DFT results

We ran optB88-vdW//rev-vdW-DF2 on the conversion of adsorbed CH3CH(CH3)OH to adsorbed CH3C(CH3)OH plus adsorbed hydrogen on Ru(0001) covered beforehand by 0.6 p-cymene per nm² (1.59 nm² cell, cymene: p-cymene) (remark: the same calculation in rev-vdW-DF2 missed its lab check on clean surfaces' barriers; any barrier to entering the layer is left out) and found that its apparent activation energy relative to the gas-phase reactant is 0.00 eV.

We ran RPBE//rev-vdW-DF2 on the surface step SiH3N(CH3)2* → N(CH3)2* + SiH3* on Si-terminated tetragonal MoSi2(112) with a preadsorbed F coverage of 14.5 nm⁻² (1.24 nm² cell) (remark: the layer has a lower arrangement that the search missed; the barrier may be too high, as the path starts above the reactants' lowest state; the surface itself rearranges; the layer rearranges into a higher form than its reference, and a lower one may exist; may include a further rebuilding of the surface) and found that its apparent activation energy relative to the gas-phase reactant is 4.07 eV and its transition-state destabilisation relative to the clean surface, both energies referenced to the gas (positive = less stable) is 3.88 eV.